Calculated properties

| compound | system | theory | remark | mean Y–X distance (X = bonded atom) [Å] | smallest nearest-neighbor distance around Y [Å] | effective coordination number of Y | largest Y displacement magnitude u_max from ideal positions [Å] | mean Ti–X distance (X = bonded atom) [Å] | smallest nearest-neighbor distance around Ti [Å] |
|---|---|---|---|---|---|---|---|---|---|
| rutile TiO2 with 1 Ti replaced by Y and 1 by P in a supercell of 8 formula units | lowest arrangement found, stress-free, space group P1 | r2SCAN+rVV10 | not checked against measurements | 2.227 | 2.173 | 5.9 | 0.37 | 1.918 | 1.765 |